Simulation summary

formula	case	theory	remark	sphere-projected s population difference for the same atom (defective minus defect-free)
low-density amorphous InGaZnO4 (4.75 g/cm³)	In atom (with a share of the trapped electrons; neighbours O at 2.14, 2.18, 2.29 and 2.54 Å; nearest metal In at 2.86 Å; 1.94 Å from the defect) at an O vacancy (charge 0; the missing O was bonded to 3 In; nearest metals In at 1.9 Å, In at 2.1 Å, In at 2.4 Å, Ga at 3.3 Å and Ga at 3.6 Å)	r²SCAN	a learned potential made the glass	0.16